ωB97M-V//ωB97X-D3(BJ) run on gaseous AlCl3(C2H4), name: trichloro(ethylene)aluminium finished: C 2p share of the extra electron's orbital in the relaxed anion = 84 %, root-mean-square radius of the extra electron's orbital in the relaxed anion = 1.7 Å
RPBE on r2SCAN geometries run on orthorhombic NiSi (nickel monosilicide) (Pnma, #62), point defect Sn_Si, rich limits set by the pure elements or spontaneous vacancies, ignoring other compounds (remark: not checked against measurements) finished: solution energy (Ni-rich, Sn from bulk Sn) = 0.32 eV, solution energy (Si-rich, Sn from bulk Sn) = 1.25 eV
transition-state theory on optB88-vdW//r2SCAN+rVV10 run on clean W(110), reaction MoCl5 → MoCl4* + Cl* at a full inhibitor layer of C6H6 (bound by C6H6 → C6H5* + ½ H2; 2.7 per nm²), less one molecule per cell,, 1.48 nm² cell, gas at 10 Pa (remark: not checked against measurements; from a constrained structure, not a true saddle; the product can fall back, so it assumes a further step that takes 1 s; with estimated vibrations) finished: log10 of the net rate per site in s⁻¹, ignoring competing reactions (250 °C) = 1.4, log10 of the net rate per site in s⁻¹, ignoring competing reactions (400 °C) = 1.3, log10 of the net rate per site in s⁻¹, ignoring competing reactions (550 °C) = 1.2
r2SCAN+rVV10 on r2SCAN geometries run on cubic Cu (copper) (Fm-3m, #225), decohesion at a (110) layer of interstitial hydrogen atoms, 2.77 H per nm² or 1 per 4 primitive cells of the plane, neutral cell, cut between atomic planes 1.26 Å apart (remark: not checked against measurements) finished: relaxed work of separation (both faces together) = 3.96 J/m²
HSE06 on r2SCAN+rVV10 geometries run on polar orthorhombic (Pca21) Hf0.5Zr0.5O2, (111) film at -1% biaxial strain, one quasi-random Hf16Zr16O64 cell, uniform polarization reversal through the tetragonal structure (remark: not checked against measurements) finished: switching barrier = 57.4 meV per formula unit
RPBE//rev-vdW-DF2 run on I atom transfer from adsorbed SiBr2I to the Si-terminated (112) surface of tetragonal WSi2, leaving SiBr2* finished: activation barrier from the adsorbed reactant = 0.41 eV
DFT-PBEsol run on argutite (germanium dioxide), P interstitial migration, path: the lowest for long-range travel, charge +3 (remark: not checked against measurements) finished: lowest principal value of the saddle's elastic dipole less the ground state's orientation average (positive if it expands the crystal) = -9.9 eV, middle principal value of the saddle's elastic dipole less the ground state's orientation average (positive if it expands the crystal) = 1.2 eV, highest principal value of the saddle's elastic dipole less the ground state's orientation average (positive if it expands the crystal) = 9.7 eV
ωB97M-V//r2SCAN+rVV10 run on In2O3 (bulk) (Ia-3), etch reaction 1/2 In2O3(s) + 3 HCl(g) + THF(g) → InCl3(THF)(g) + 1.5 H2O(g) (remark: only r2SCAN+rVV10 has a lab check's verdict; the last uptake includes an O atom's return to its site) finished: overall reaction energy per atom removed = -1.34 eV
optB88-vdW//rev-vdW-DF2 run on CH3CH(ads) → CH2CH(ads) + H(ads) on RhAl(110) with mixed Al/Rh termination (remark: not checked against measurements) finished: reaction energy (each species adsorbed separately) = -0.25 eV
RPBE ΔSCF on r2SCAN+rVV10 geometries run on bare Rh(111), F atom (bonded to Ta; one of 3 alike) of intact adsorbed TaF5, coverage 1.01 per nm² (remark: not checked against measurements) finished: core-level F 1s binding-energy shift (relative to F bonded to Ta in gaseous TaF5, 1.88 Å from its heavy neighbour, after adding the adsorbate-free surface's work function) = -3.04 eV
PBE0-D3(BJ)//ωB97X-D3(BJ) run on process FeI2(g) + e⁻ → FeI(g) + I⁺(g) + 2e⁻ (remark: not checked against measurements; includes a large, rough spin-orbit shift; a ground state's spin is unsure) finished: thermochemical threshold energy at 0 K = 13.75 eV
transition-state theory on r2SCAN+rVV10 run on Ru adatom on Mg(0001) (remark: this method missed its lab check on barriers; the adatom is metastable, as it's lower once it enters or rearranges the surface; functionals disagree on its spin) finished: rate per path of hopping in the easiest direction (25 °C) = 1.4e+10 s⁻¹, rate per path of hopping in the easiest direction (100 °C) = 3.9e+10 s⁻¹
HSE06 on r2SCAN+rVV10 geometries run on O-substituted wurtzite AlN (anion-site fraction 12.5%) with compensating cation vacancies (cation-site fraction 4.17%), stress-free, Al46N42O6 cell, lowest unconstrained path found for polarization reversal in 48 formula units finished: computed band gap (at the transition state) = 5.10 eV
RPBE//r2SCAN+rVV10 run on initially bare RuAl(110), after adsorbing 1.0 F per nm², reaction HF(g) → F(surface) + 1/2 H2(g), 1.00 nm² cell (remark: r2SCAN+rVV10 missed its lab check; r2SCAN+rVV10's magnetism here may be an artefact) finished: mean reaction energy (from zero up to this coverage) = -0.41 eV
RPBE//rev-vdW-DF2 run on SiN(CH3)2* + H* → HN(CH3)2* + Si* on the Si-terminated PtSi(011) surface (b < a < c) (remark: the saddle is only one stage's, and another may be higher; DFT didn't follow the whole path) finished: activation barrier from the separately adsorbed reactants = 1.27 eV
B3LYP-D4/C-PCM run on first transition state in the aqueous cleavage of the Si-N bond of Si(NHSiH3)2F-NHSiH3 (a cluster model of silicon nitride) by F⁻, 3 further explicit waters, etchant at 1 mol/L, associative path; at this point: Si-O forms and H transfer finished: Si-N distance (bond to the leaving group) = 1.716 Å, magnitude of the imaginary frequency = 82 cm-1, Si-O distance (forming bond) = 2.479 Å, angle between the forming bond and the bond to the leaving group = 81 degrees